Simulation summary

Cu2Ti (P6/mmm)
functional: EAM (force field)
K_0: 103 GPa

Nb2LuLaO8 (Cm), -1% (001) biaxial strain
functional: DFT-r2SCAN
remark: without LO-TO splitting
highest Γ-point phonon frequency: 863 cm-1